First-principles data

According to DFT (r2SCAN), O vacancy with added H near the amorphous SiO2/amorphous InGaZnO4 interface (distance from interface 2 into the amorphous SiO2: 5.6 Å) (remark: one site in one model; the passivant doesn't stay bonded at the defect; not checked against measurements) has an energy required to remove the H atom to a free atom, with the Fermi level at the VBM of amorphous InGaZnO4 of 2.94 eV and a dissociation energy for release of a free H atom, E_F at midgap of a-InGaZnO4 of 2.19 eV.
According to HISS, a Si vacancy–H complex near the Si4O5N2/Si(001) interface (Si side of interface 1, d = 3.4 Å) (remark: one site in one model; a nearby site is lower; a lower state of another sort isn't counted; a broken-symmetry spin state; not checked against measurements) has an E_b(H) at constant q = 0 (vs. free H atom, E_b > 0 means bound) of 3.36 eV and a binding energy relative to an isolated H atom with the Fermi level at Si midgap (positive = bound) of 3.36 eV.
At the hybrid DFT (HSE06) level, substitutional N on an O site with added H near the amorphous Al2O3/amorphous InGaZnO4 interface (distance from interface 1 into the amorphous InGaZnO4: 2.5 Å) (remark: one site in one model; includes a wider rearrangement of the stack; the passivant doesn't stay bonded at the defect; not checked against measurements) shows an E_b(H) at constant q = +5 (vs. free H atom, E_b > 0 means bound) of 3.29 eV.
According to HISS, an O vacancy with added H near the interface of amorphous HfO2 on amorphous SiO2 (model 2) (1.0 Å into the amorphous HfO2 from interface 1) (remark: one site in one model; a lower structure may be missing; the passivant doesn't stay bonded at the defect; a nearby site is lower; a lower state of another sort isn't counted; its depth differs with its charge; not checked against measurements) has an energy required to remove the H atom to a free atom, with the Fermi level at the VBM of amorphous HfO2 of 6.22 eV and a dissociation energy for release of a free H atom, E_F at midgap of a-HfO2 of 3.04 eV.